Calculated properties

amorphous Si3N4 with surface densities of 4.3 NH2 and 4.3 NH per nm², MoCl5 adsorbed on a full inhibitor layer of benzoic acid (bound by PhCOOH + NH2* → C7H5O2* + NH3; 4.3 per nm²), less one molecule per cell,, supercell area 1.16 nm², p_gas = 10 Pa
functional: transition-state theory on rev-vdW-DF2//r2SCAN+rVV10
remark: not checked against measurements; one patch of a glass that a learned potential made; the slab has a lower form; with estimated vibrations
lg θ_eq for molecular adsorption at 400 °C, with no reactions considered: -8.9